{"compound": "2H-AlN", "system": "nitrogen-site antimony, charge +1, spin 1/2, about C3v symmetry, nucleus: Al with 4 N at 1.85 to 1.95 Å and 1 Al at 2.61 Å, 4.73 Å from the atom with the most spin, mean of 3 alike", "method": "HSE06", "remark": "the sign means little, as η is near 1", "²⁷Al nuclear quadrupole coupling constant (NQCC) [MHz]": -7.28, "nuclear quadrupole coupling asymmetry η": 0.97}